- ferroelectric orthorhombic HfO2, scandium–scandium complex (Sc_Hf–Sc_Hf): HSE06 (remark: the host may rearrange around Sc_Hf–Sc_Hf(+1); the host may rearrange around Sc_Hf(+1)) binding energy of the complex for Fermi level at the host's own trapped hole's level (> 0 is attractive) 0.86 eV
- alpha-Al2O3 (R-3c), C on Al's site next to C on O's site: r2SCAN (remark: C_Al–C_O(+5) may not be converged; the host may rearrange around C_Al–C_O(+5); C_O(+4) may not be converged; a level of C_Al–C_O may be missing) binding energy of the complex for (C_Al–C_O)⁺⁵ formed from C_Al⁺¹ + C_O⁺⁴ (> 0 is attractive) 2.73 eV